Simulation summary

LDA run on GeSi2 in Imma, +1% uniaxial deformation along [010], cell otherwise fixed finished: energy relative to the unstrained structure = 1.085 meV per atom, uniaxial stress (tension positive) = 1.731 GPa